Computed values

Formula	Symmetry	System	Theory	Remark	Magnetic moment [μB/atom]
CrCS	Pmn21	(100) surface, 5.8 Å film	r2SCAN	doubtful: the cells may differ in a second way, such as a distortion that only some of them made, so their differences needn't come from the stated change	0.62
rutile vanadium(IV) oxide	-	-	WC	-	0.33
CsCl-type SiCo	-	(110) surface, 13.8 Å film	PBEsol	-	0.22
orthorhombic iron orthotantalate	Cmcm	-	r2SCAN	-	0.83
Ta3CrTe7Se	-	sheet	LDA	-	0.10
Ni₃Fe	-	(111) surface slab, about 8 Å thick, with Pt for the outermost Ni	r2SCAN	-	1.15
monoclinic Na₂CoFeF₆	C2/m	(110) surface, 8.9 Å film	PBE	-	0.70
YFe2B2	I4/mmm	-	vdW-DF-cx	-	0.23
rhombohedral Nb₂VMoO₆	R3	-	PBEsol	-	0.23
tetragonal NdNi₂Si₂	I4/mmm	(100) surface, 4.0 Å film	PBEsol	-	0.70
Pt₂Ni₃Cu	-	(001) surface slab, about 12 Å thick ({101} on the underlying tetragonal axes), with Co for the outermost Ni	PBEsol	-	0.54
monoclinic ZrVSe₄	Pc	(010) surface, 19.0 Å film	PBEsol	-	0.17
Ni	Fm-3m	(001) surface, 3.5 Å film	PBE	-	0.67
orthorhombic VNbO₄	Imm2	-	PBE	-	0.33
CrSb2	Pnnm	(010) surface, 6.9 Å film	r2SCAN	not the ground state	1.15
H₂MnO₂	-	2D slab	PBEsol	-	1.00
monoclinic MnFeTa₂O₈	Cm	-	PBEsol	-	0.68
RuFe2Ni	P4/mmm	-	PW91	-	1.29
Ti2CrN3	Immm	(010) surface, 4.2 Å film	PW91	-	0.45
L11 NiCu	R3̄m	-	PBEsol	doubtful	0.09
cubic Ni₄SiGeO₈	F4̄3m	-	PBE	doubtful	0.57
tetragonal CoPtNi	I4mm	(110) surface, 7.4 Å film	PBEsol	-	0.95
tetragonal FeCoPd	I4mm	(100) surface, 5.6 Å film	AM05	-	1.72
orthorhombic CrGeTe₂	Pnnm	(100) surface, 13.6 Å film	LDA	-	1.00
cubic Co₃Cu	Pm3̄m	-	PBE	-	1.29
rhombohedral PdNi	R3̄m	-	PBEsol	-	0.51
Co3Pt2Cu3Al8	Pmm2	-	SCAN	-	0.14
rutile molybdenum(IV) oxide	-	(100) surface, 9.3 Å film	optB88-vdW	doubtful: the run may have ended in a false, metastable or unconverged electronic or spin state	0.36
bcc elemental iron	Im3̄m	(111) surface, 6.4 Å film	PBEsol	-	2.37
orthorhombic Sc₂MnS₃	Immm	-	r2SCAN	not the ground state	0.73
Fe₂Ni₃	-	(001) surface slab, about 13 Å thick ({110} on the underlying cubic axes), with Pd for the outermost Ni	PBE	-	1.46
orthorhombic MnCoPd₂	Pmmm	-	PBE	-	1.60